Crystal  Case  Theory  Remark  Result
clean rutile SnO₂(110) slab  ordered monolayer of the amine C12H27N (R-NH2 → RNH2*, R = dodecyl), 4.66 molecules per square nanometre, with 2 in the computational cell  BEEF-vdW on rev-vdW-DF2 geometries  this kind of calculation missed its lab check; sensitive to the slab's thickness; such changes were mostly too negative; not every molecule is bonded to the surface  change in work function on coating (the step in the vacuum level, with no band bending) -2.34 eV
short-circuited bottom SrRuO₃(001) (SrO-terminated) / tetragonal P4mm PbTiO₃(001) / top Pd(001) capacitor  17 cation planes thick, ending in TiO2, cubic perovskite SrRuO3 and fcc Pd strained to fit the film, abrupt single-domain model  LDA on r²SCAN+rVV10 geometries  not checked against measurements; sensitive to spin; a band edge is near the Fermi level in r2SCAN+rVV10, so carriers may spill into the film; carriers spilled into the film in r2SCAN+rVV10, so barriers and fields reflect a pinned band edge, not the interface; such voltages were far off in lab checks, mostly with the wrong sign  built-in voltage (top electron barrier minus bottom, at zero displacement field) -0.30 V
α-cristobalite SiO₂(101) with a single-silanol density of 4.9 nm⁻²  band of the antisymmetric Mo-Cl stretch of Cl bonded to Mo (one mode per cell) at the reacting site before the step O-MoCl4* + H2S → O-MoCl3(SH)* + HCl (earlier: MoCl5 binds at O-H and loses Cl as HCl), cell covering 1.6 square nanometres  DFT-PBEsol  such values missed their lab check in r2SCAN+rVV10  harmonic wavenumber 434 cm-1
adsorbed Ir cluster of size n = 2 on Si(111) whose top Si atoms each carry one H  lowest-energy configuration found, surface reaction allowed  r²SCAN+rVV10  this method missed its lab check; an atom lies within the surface; it reacts with the surface, and a lower structure may well be missing  binding energy per atom against isolated adatoms (positive if bound) 0.59 eV; energy per atom relative to the bulk metal 1.40 eV